With DFT-r2SCAN, we obtain for orthorhombic Sr3Co2RhIr3Ge6 [F222] a mean distance from Co to its 4 nearest neighbours of 2.391 Å.

With DFT-r2SCAN, we obtain for monoclinic molybdenum cobalt nickel germanide (Mo4CoNi3Ge4) [Pm] a mean distance from Co to its 4 nearest neighbours of 2.331 Å and a mean distance from Ni to its 4 nearest neighbours of 2.322 Å.